vacuum-separated Hf₀.₅Zr₀.₅O₂ (011) slab containing 4 cation planes and constructed from the non-centrosymmetric orthorhombic structure (space group Pca2_1), P ∥ c, alternating Hf/Zr planes, 1 × (OH⁻ on the P+ face, H⁺ on the P− face) adsorbed per 37 Å² by one-shot HSE06 on r2SCAN+rVV10 orbitals and geometries (remark: not checked against measurements; sensitive to the arrangement of H) -> Δ(E_vac − E_VBM) relative to the bare film (bulk VBM, mean of the two faces) 0.20 eV
unsupported 5-cation-layer ZrO₂ (101) slab cleaved from the tetragonal P42/nmc phase, orientation given for a 3.6 × 3.6 × 5.2 Å bulk cell, each surface carrying 4 adsorbed HF per 45 Å² by one-shot HSE06 on r2SCAN+rVV10 orbitals and geometries (remark: not checked against measurements; sensitive to the arrangement of H) -> Δ(E_vac − E_VBM) relative to the bare film (bulk VBM, mean of the two faces) -0.17 eV